Computed values

Crystal, Theory, Remark, Result
film of tetragonal HgI₂(001) on fluorite-type RaF₂(110), r2SCAN+rVV10, -, interfacial work of separation 0.11 J/m²; shortest interatomic distance across the interface 2.35 angstrom; interface dipole 1.58 eV
film of orthorhombic Rh₂O₃(100) on trigonal Rb₂PtC₂(10-10), r2SCAN+rVV10, -, interfacial work of separation 0.59 J/m²; shortest interatomic distance across the interface 2.71 angstrom; interface dipole 2.16 eV
film of zircon-type NbBO₄(110) on cubic BaO(100), r2SCAN+rVV10, -, interfacial work of separation 0.42 J/m²; shortest interatomic distance across the interface 2.85 angstrom; interface dipole 1.85 eV
Pt3Sb on amorphous Al2O3, r2SCAN with HSE06 band edges, a learned potential made the glass; doubtful, φBp 3.395 eV